Computed values

| compound | space group | system | functional | remark | result |
|---|---|---|---|---|---|
| CaO4Pd3 | Pm-3n, no. 223 | - | r2SCAN (on a learned potential's structures, which DFT didn't relax again where its forces were small, with any size correction from that potential's own relaxations) | here with no correction for the supercell's size | Em (Cu_i, lowest-barrier path) 1.00 eV |
| As6O25Ti5 | P-31c, no. 163 | neutral O vacancy (V_O), O-rich | HSE | - | formation energy 1.68 eV |
| GeMo7O48Si16 | P2, no. 3 | - | r2SCAN+U | - | modulus of rigidity (G) 69 GPa; E 174 GPa |
| Cr4Gd4O20Si | I41/a, no. 88 | - | r²SCAN | - | volume 12.5 A^3/atom |
| SrMnSiO5 | C2/c | neutral O vacancy | r²SCAN | - | change in net magnetic moment per vacancy 2 μB |
| Co8Ir | I4/mmm, no. 139 | - | r²SCAN | - | maximum local moment m_max 2.01 μB; spontaneous magnetization 1.83 T; absolute spin polarisation at the Fermi level 58 %; energy gain of the FM state over the most stable alternative spin configuration 215 meV per magnetic atom |
| Ti3B4 | Immm | interstitial O | r²SCAN | - | binding energy (BE) of one additional O atom 2.43 eV; lattice volume expansion due to a single oxygen interstitial 6.8 Å3; O-induced change in net cell magnetic moment (one atom added) 0.00 μB |
| GeO3Ra | R-3m, no. 166 | - | r2SCAN, without spin-orbit coupling, over all directions | - | conduction-band effective mass 0.30 m0 |